{"formula": "AuInSn2", "sg": "P4mm, No. 99", "xc": "HSE06", "remark": "doubtful: it relaxed to a cell whose proportions differ from the given one's by over 8%", "calculated band gap [eV]": 0.00}
{"formula": "2H-tin disulfide", "case": "+0.8% equibiaxial strain in (10-10)", "xc": "LDA", "lowest optical phonon at the zone centre (negative if imaginary) [cm⁻¹]": 197.9}
{"formula": "BeZnSTe", "sg": "R3m, No. 160", "xc": "DD-RSH-CAM", "calculated band gap [eV]": 1.92}
{"formula": "Ga4AlP4As", "sg": "Imm2, No. 44", "case": "+1.6% equibiaxial strain in (010)", "xc": "r²SCAN", "longest distance from Ga to its first shell of neighbours [Å]": 2.453, "strain normal to the (010) plane [%]": -0.778}
{"formula": "GeSi3", "sg": "Pmm2, No. 25", "xc": "r²SCAN", "volume [Å³/atom]": 20.7}
{"formula": "Sc4Zr", "sg": "I4/m, No. 87", "xc": "HISS", "volume [Å³/atom]": 25.1}
{"formula": "Sr2Ag2S2Se", "sg": "C2/m", "xc": "BLYP", "remark": "doubtful: it includes the strain energy of another functional's geometry", "formation energy [eV/atom]": -1.29}
{"formula": "Mg3Ca", "sg": "Pm-3m, No. 221", "xc": "PBEsol", "remark": "without LO-TO splitting", "highest zone-center phonon [cm-1]": 225}
{"formula": "Nb2IrCo3", "sg": "R-3m, No. 166", "case": "in the Zr2IrCo3 lattice", "xc": "HISS", "density of states within about 0.2 eV of the Fermi level [states/eV per atom]": 0.373, "spin polarisation near the Fermi level [%]": 14.25, "largest spin moment on one atom [μB]": 2.086}
{"formula": "Sc2GaAl2N5", "sg": "I-4m2, No. 119", "case": "in the In2GaAl2N5 lattice", "xc": "PBEsol", "static dielectric constant": 11.7}
{"formula": "Sr2BiSb2", "sg": "Immm, No. 71", "case": "in the Ba2BiSb2 lattice", "xc": "r²SCAN", "lowest optical phonon at the zone centre (negative if imaginary) [cm⁻¹]": 50.23}
{"formula": "RuIr2Zn6Pd3", "sg": "Cmmm", "xc": "optPBE-vdW", "formation energy [eV/atom]": -0.30}
{"formula": "CsK3Au2Bi2", "sg": "Pm, No. 6", "xc": "MACE-MPA-0 (machine-learned potential)", "remark": "doubtful: it relaxed to a cell whose proportions differ from the given one's by over 8%", "bulk modulus [GPa]": 16}
{"formula": "NaBaSF", "sg": "P4/nmm", "xc": "PBEsol", "static dielectric constant": 11.9}
{"formula": "Mg2ZnTe3", "sg": "Cmc21, No. 36", "xc": "r²SCANh", "remark": "doubtful: it includes the strain energy of another functional's geometry", "energy of mixing from ZnTe and MgTe in the P63mc structure [meV/atom]": 9.378}
{"formula": "K3RbZnAs2", "sg": "R3m, No. 160", "xc": "SevenNet-0 (machine-learned potential)", "bulk modulus [GPa]": 14}